DFT results

| formula | system | method | remark | peak restoring force on the Si2Br5 group [eV/Å] | distance risen by the Si2Br5 when the restoring force peaks [Å] | ejection angle from the surface normal as the Si2Br5 clears the surface [°] | E_trans,∥(Si2Br5) on clearing the surface [eV] | kinetic part of the Si2Br5 rovibrational energy at escape [eV] | kinetic energy of the substrate when the Si2Br5 group clears the surface [eV] |
|---|---|---|---|---|---|---|---|---|---|
| initially bare Si(100), with buckled dimers (p(2×2)), then modified (added Br: 13.5 per nm²) | recoil ejection of Si2Br5 from the surface, kick along the outward normal to the group Si2Br5 as a whole, which has 1 Si-Si bond to the surface and whose Si lies 3.48 Å below the highest atom, 1.18 nm² cell at 0 K, one trajectory after a recoil of 1.925 eV | r2SCAN molecular dynamics | may be off, as the trajectory didn't conserve energy well | 1.80 | 0.910 | 32 | 0.02 | 0.04 | 0.14 |